Computed values

amorphous In-Ga-Zn oxide (In:Ga:Zn = 3:2:1), O atom (bonded to 3 In; 3.93 Å from the defect) at an O vacancy with one H 2.0 Å away (charge -1; as H on metal; the missing O was bonded to 3 In and 1 Ga; the metals nearest to the vacant site are Ga at 1.8 Å, In at 1.8 Å, In at 2.2 Å, In at 2.4 Å and Ga at 3.8 Å) by DFT (r2SCAN) (remark: not checked against measurements; a learned potential made the glass; it may ionize in a larger cell; metals trap two of the electrons, and in HSE06 such forms are almost never as stable as charge +1; without the cell's charged background, about 0.2 eV higher per unit of positive charge; with the core hole its sign may differ) -> initial-state O 1s binding energy relative to the average for oxygen in the defect-free film -0.72 eV, initial-state ΔBE(O 1s) vs. the same atom without the defect -0.08 eV